Simulation summary

ordered Ta0.25Nb0.75C (Pm-3m) / r2SCAN / atomic volume 11.2 A^3/atom
SrLa (P-6m2), (11-20) surface, 7.7 Å film / PBE / DOS within ~0.2 eV of E_F 1.827 states/eV per atom
tetragonal LaVO4 (100) surface (I4_1/amd), film thickness 7.5 Å / PBE / electron affinity 3.83 eV
PbSiGe2 (11-20) surface (R3m), film thickness 4.2 Å / PBE / average nearest-neighbor distance 2.498 Å / film thickness t from the outermost nuclear positions 3.113 Å / minimum nearest-neighbour distance 2.399 Å